Calculated properties

Formula, Symmetry, Theory, Remark, Energy measured from that of the P21/m ordering with an unlike-pair fraction of 0% [meV/atom]
CdHgCl2Br2, Pm, PBE+D3(BJ), -, 0.079
WMoO6, Pm, DFT (PBE), doubtful: it includes the strain energy of another functional's geometry, -1.892